First-principles data

With HSE06+D3(BJ), we obtain for Hf2Zr2NbS10 (P3m1) a density of states within about 0.4 eV of the Fermi level of 0.129 states/eV per atom.

Calculations on Hf6Co4Cu5Au (Amm2) with DFT (r2SCAN) yield a density of states within about 0.4 eV of the Fermi level of 0.677 states/eV per atom.